Computed values

1. cubic carbon in #227, Mg$_\text{C}$-v$_\text{C}$, charge -1, spin 3/2, about C2h symmetry, nucleus: Mg with 6 C at 2.06 to 2.09 Å, part of the defect, 2.08 Å from the atom with the most spin: r2SCAN on HSE06 geometries (remark: the ground state is unsure) quadrupole coupling eQVzz/h of ²⁵Mg 24.4 MHz, net spin on the atom (in its Voronoi cell) 0.108 electrons